We ran r2SCAN meta-GGA on the Σ3 (112)[1-10] symmetric tilt CSL boundary in CsCl-type RhAl with Al substituted by Ag (solute on the Al site 1.3 Å away from the interface plane, boundary area of 0.87 nm² per solute atom) (remark: not checked against measurements) and found that its impurity segregation energy with respect to a substitutional lattice site in bulk RhAl (negative if bound) is -0.42 eV.